DFT results

[r2SCAN+rVV10] ZnS(110) (B3 structure) with a partially dissociated H2S layer (1:1 with surface Zn, one-third present as SH + H), loss peak (mostly the S-H stretch of hydrogen-bonded SH2 bonded to Zn; the lower in wavenumber of 2 such) in the infrared difference spectrum (after less before, reacting groups only, field normal to the surface, 20 cm-1 line width) of the step S-H* + MoO2Cl2 → S-MoO2Cl* + HCl, slab model with a cell area of 1.2 nm² (remark: not checked against measurements; the product may have lower forms): decrease in IR intensity per cell (single-line equivalent, matched by peak height) = 48 km/mol
[r2SCAN+rVV10] SiO2(101) (α-cristobalite, 4.9 single silanols/nm²), loss peak (mostly the O-H stretch of hydrogen-bonded OH bonded to Si) in the infrared difference spectrum (after less before, reacting groups only, field normal to the surface, 20 cm-1 line width) of the step O-Ru(EtCp)* + N2H4 → O-Ru(NHNH2)* + EtCpH (earlier: Ru(EtCp)(dmpd) binds at O-H and loses dmpd as Hdmpd; dmpd = 2,4-dimethylpentadienyl), slab model with a cell area of 1.6 nm² (remark: not checked against measurements; the product may have lower forms): decrease in IR intensity per cell (single-line equivalent, matched by peak height) = 7.2 km/mol